We ran rev-vdW-DF2 on the band of the symmetric C-H stretch of CH3 bonded to N (6 modes per cell) at the reacting site after the step Ge-H* + Hf(NMe2)4 → Ge-Hf(NMe2)3* + HNMe2 on H-terminated Ge(111) (one H per surface Ge atom) (cell area 1.2 nm²) (remark: the product may have lower forms) and found that its mean length of the stretching bonds is 1.109 Å. We ran r²SCAN+rVV10 on a surface W atom (bonded to 10 W, and to O of the adsorbate; 0.1 Å above the adsorbate-free surface's top heavy atom) beside the adsorbed product of the step AlMe2(OiPr) → AlMe(OiPr)* + Me* on bare W(110) surface (coverage 0.88 × 10¹⁴ cm⁻²) (remark: the product may have lower forms) and found that its shortest bond length W-W is 2.68 Å, its longest bond length W-W is 3.25 Å and its bond length W-O (to the adsorbate) is 2.11 Å. When the reaction [Pb(C3H4N2)(H2O)3]²⁺ + C3H4N2 ⇌ [Pb(C3H4N2)2(H2O)2]²⁺ + H2O in aqueous solution (ligand, in any protonation state: imidazole) is calculated with ωB97M-V/C-PCM//B3LYP-D4 with no outer waters (remark: the same calculation in ωB97M-V/SMD missed its lab check), the log10 of the binding constant at 25 °C is 3.1. We ran DFT-r2SCAN on In_N in N2 Ta1 Ti1 in I4_1/amd (ordered alloy) (remark: not checked against measurements) and found that its solution energy (against bulk In and N2) is 10.77 eV. When Ga_Mg in periclase (MgO) (total magnetic moment 0 μB for q = +1 and 1 μB for q = 0) is calculated with DD-r²SCAN (remark: one charge is never the lowest (negative U); from an extrapolated curve; such barriers missed their lab check, and real ones can be far lower), the classical capture barrier from the configuration-coordinate curves (electron capture at charge +1) is 0.04 eV and the Marcus capture barrier (electron capture at charge +1) is 0.05 eV. When diffusion of the pair of substitutional Cl and a vacancy on Al sites along the Σ5 (310)[001] symmetric tilt grain boundary in CsCl-type RhAl is calculated with RPBE (remark: not checked against measurements), the segregation energy from the same defect in bulk RhAl (negative if bound) is -2.21 eV. When Cl1 Na1 in Fm-3m (stretched along [111], otherwise unconstrained) is calculated with RPBE (remark: past the first instability in r2SCAN), the true tensile stress (at 52.5% tensile strain) is 9.58 GPa, the true tensile stress (at 55% tensile strain) is 9.49 GPa and the true tensile stress (at 57.5% tensile strain) is 9.38 GPa. We ran r²SCAN+rVV10 on a C atom (in C5HF6O2; bonded to O and 2 C) of reacted hexafluoroacetylacetone (enol) (split into C5HF6O2 (on Hf and O) and H (on O)) on bare monoclinic HfO2(001) (coverage 0.95 per nm²) (remark: the surface is metastable, as it has a lower form; other products may be lower) and found that its bond length C-O is 1.34 Å, its shortest bond length C-C is 1.34 Å, its longest bond length C-C is 1.51 Å and its height above the adsorbate-free surface's top heavy atom is 2.1 Å. When an O dangling bond with one Si back-bond near the SiO2/Si0.5Ge0.5(001) interface, with the Si0.5Ge0.5 strained to Si (5.3 Å into the amorphous SiO2 from interface 1, total charge 0, reaction: O-H + H′2 → O-H′ + HH′) is calculated with HISS + transition-state theory with a kT/h prefactor (remark: one path at one site in one model; the products have a lower arrangement; the same calculation in HSE06 missed its lab check), the log10 of the zero-point-corrected reverse rate per second (at 125 °C) is -25.9 and the log10 of the zero-point-corrected reverse rate per second (at 400 °C) is -9.8. When Ni vacancy diffusion in Ni3 Si1 in Pm-3m (self-diffusion, element-rich limits from the pure elements or the onset of spontaneous vacancy formation, other compounds neglected) is calculated with optB86b-vdW on r²SCAN geometries (remark: the same calculation in r2SCAN missed its lab check; an upper bound; diffusion in real samples may be far faster), the activation energy of diffusion with equilibrium vacancies (Ni-rich) is 2.58 eV and the activation energy of diffusion with equilibrium vacancies (Si-rich) is 1.98 eV. When the dissociation of MoN(PF3)3* into MoN(PF3)2* and PF3* on Mo/N-terminated β-Mo2N(001) is calculated with harmonic transition-state theory on r²SCAN+rVV10//rev-vdW-DF2 (remark: the same calculation in rev-vdW-DF2 missed its lab check on barriers), the log10 of the backward rate constant in s⁻¹ (300 °C, per site at unit coverages) is 4.7. We ran r²SCAN+rVV10 on the band of the Hf-N stretch of N bonded to two C and Hf (mixed with the rock of CH3 bonded to C; 2 modes per cell) at the reacting site after the step Hf(NEtMe)4 → Hf(NEtMe)3* + NEtMe* on adsorbate-free Si(100) with tilted dimers in a p(2×2) arrangement (cell area 1.2 nm²) (remark: the product may have lower forms) and found that its harmonic wavenumber of the band's lowest mode is 576 cm-1 and its harmonic wavenumber of the band's highest mode is 584 cm-1. We ran DFT-r2SCAN on polar o-HfO2 with 6.25% of the cations replaced by Y and 1.56% of the O sites left vacant as compensation (film orientation (111), biaxial strain -2%, one Hf30Y2O63 SQS, switching path: uniform, via Pbcm, oxygen through the cation planes) (remark: the same calculation in r2SCAN+rVV10 missed its lab check; real films switch at far lower fields) and found that its intrinsic coercive field from the path's steepest slope (forward) is 17.8 MV/cm and its intrinsic coercive field from the path's steepest slope (backward) is 17.5 MV/cm. When an H atom (neighbours Zn at 1.66 Å (which has 3 O), Zn at 1.67 Å (3 O); nearest O at 2.73 and 2.73 Å) at an O vacancy holding two H (charge 0; as two H on metals; the missing O was bonded to 4 Zn; nearest metals Zn at 1.9 Å, Zn at 1.9 Å, Zn at 2.3 Å, Zn at 2.4 Å and Zn at 3.1 Å) in amorphous indium zinc oxide with an atomic In:Zn ratio of 1:5 is calculated with DFT-r2SCAN (remark: such values missed their lab check, which had only other elements; a learned potential made the glass), the quadrupole coupling C_Q of ²H is 0.049 MHz and the field-gradient asymmetry η is 0.87. We ran PW6B95-D3(BJ)//ωB97X-D3(BJ) on the gas-phase oxidative addition RhH(CO)3 + N2H4 → RhH(NH2)2(CO)3 (remark: the same calculation in ωB97M-V missed its lab check on activation energies; spin-contaminated) and found that its activation enthalpy at 298 K (from separated reactants, singlet path) is 215.9 kJ/mol. We ran r²SCAN+rVV10 on a Cl atom (in Cl2Si; bonded to Si, and to Ti of the surface; one of 2 alike) of the adsorbed product of the step SiCl3* → SiCl2* + Cl* (earlier: Si2Cl6 dissociates at its bond to SiCl3; SiCl3 = trichlorosilyl) on bare TiN(100) surface (coverage 0.86 × 10¹⁴ cm⁻²) (remark: the program warned about the relaxation's electronic state; the product may have lower forms) and found that its bond length Cl-Si is 2.14 Å, its bond length Cl-Ti (to the surface) is 2.74 Å and its height above the adsorbate-free surface's top heavy atom is 2.6 Å. We ran optB88-vdW//rev-vdW-DF2 on the reaction Si2H6* → 2 SiH3* on Si-terminated CoSi2(111) precovered with 6.3 CH2CHCH2 per nm² (1.12 nm² cell) (remark: the same calculation in rev-vdW-DF2 missed its lab check on clean surfaces' barriers; the surface itself rearranges; the layer rearranges into a higher form than its reference, and a lower one may exist; the search may have missed a lower arrangement of the layer; no saddle, and the path may rise further) and found that its energy of the proposed path's top above the separately adsorbed products is 2.09 eV. When the band of the skeletal bend at CH bonded to two C and Hf (mixed with the bend of CH bonded to two C and Hf; skeletal bend at Hf bonded to five C, N and two O; the higher in wavenumber of 2 such; 2 modes per cell) at the reacting site before the step O-Hf(C5H5)(NMe2)(OH)* + H2O → O-Hf(C5H5)(OH)2* + HNMe2 (earlier: HfCp(NMe2)3 binds at O-H and loses NMe2 as HNMe2, then H2O replaces the grafted group's NMe2 with OH, releasing HNMe2) on α-cristobalite SiO2(101) with a single-silanol density of 4.9 nm⁻² (cell area 1.6 nm²) is calculated with rev-vdW-DF2 (remark: not checked against measurements), the infrared intensity (per cell, field normal to the surface) is 0.0 km/mol. We ran PBEsol on HSE06 geometries on N_O-N_O in hafnon (HfSiO4) (charge +1, spin 1/2, about C1 symmetry, nucleus: N with 1 N at 1.37 Å, 1 Si at 1.78 Å and 1 Hf at 2.14 Å, part of the defect and with the most spin) (remark: a lower, rearranged state exists) and found that its isotropic ¹⁴N hyperfine coupling a is 16.8 MHz, its axial ¹⁴N hyperfine coupling b (A∥ = a + 2b) is 26.7 MHz, its quadrupole coupling eQVzz/h of ¹⁴N is -3.84 MHz and its net spin on the atom (in its Voronoi cell) is 0.529 electrons. When H_i in C-type Sc2O3 (total magnetic moment 1 μB for q = 0 and 0 μB for q = -1) is calculated with HISS + one-dimensional multiphonon theory with HSE06 coupling (remark: one charge is never the lowest (negative U); such values missed their lab check badly, and real capture can be far faster), the direct multiphonon capture cross-section at 300 K (electron capture at charge 0) is 1.9e-23 cm². When a Si atom (bonded to 1 H at 1.54 Å, 1 O at 1.70 Å and 2 Si at 2.31 to 2.35 Å; bonded to the added H; 0.7 Å into the Si from the interface) at interstitial H (charge -1; 0.9 Å into the Si from the interface) in a stack of Al2O3 on Si(001) is calculated with PBEsol ΔSCF on HSE06 geometries (remark: atoms' shifts narrowly missed their lab check; one small model of the interface; the frozen core made Si's shifts 12% too large in test molecules), the core-level Si 2p binding-energy shift (relative to the same atom without the defect) is -1.21 eV, the initial-state part of the Si 2p shift (relative to the same atom without the defect) is -1.11 eV and the final-state (screening) part of the Si 2p shift (relative to the same atom without the defect) is -0.10 eV. When the gas-phase ligand exchange TaH2(CH3O)3 + AlH3 → TaH3(CH3O)2 + AlH2(CH3O) is calculated with transition-state theory with Eckart tunneling on PBE0-D3(BJ)//ωB97X-D3(BJ) (remark: not checked against measurements; in ωB97M-V at 300 °C it's limited by collisions, so only an upper bound; overstated, as the saddle lies below the reactants; the pair may be trapped as a complex), the log10 of the rate constant in cm³ molecule⁻¹ s⁻¹ (100 °C, high-pressure limit) is -9.6, the log10 of the rate constant in cm³ molecule⁻¹ s⁻¹ (200 °C, high-pressure limit) is -9.4, the log10 of the rate constant in cm³ molecule⁻¹ s⁻¹ (300 °C, high-pressure limit) is -9.4 and the log10 of the rate constant in cm³ molecule⁻¹ s⁻¹ (400 °C, high-pressure limit) is -9.3. When the recoil ejection of SiF2 from the surface of Si0.5Ge0.5(100)-(2×1), with one H on each dimer atom, then modified (H replaced by F: 4.9 per nm²) (kick along the outward normal to the group SiF2 as a whole, which has 2 Si-Si bonds to the surface and whose Si lies 3.01 Å below the highest atom, 1.22 nm² cell at 0 K) is calculated with PBEsol on r²SCAN geometries (remark: not checked against measurements), the frozen-atom removal energy (to take neutral SiF2 far away with every atom frozen) is 3.50 eV. We ran r²SCAN+rVV10 on an antiparallel bilayer of CdI2-type ZnCl2 on GaS in AbbA BaC stacking (site order bottom to top, uppercase = anion, coherently strained layers) (remark: not checked against measurements) and found that its valence band maximum relative to the vacuum above (at 0.27 of the way from Γ to K) is -6.420 eV, its share of the valence band maximum on layer 1 from the bottom is 97 %, its share of the valence band maximum on layer 2 from the bottom is 3 %, its conduction band minimum relative to the vacuum above (at M) is -3.625 eV, its share of the conduction band minimum on layer 1 from the bottom is 99 % and its share of the conduction band minimum on layer 2 from the bottom is 1 %.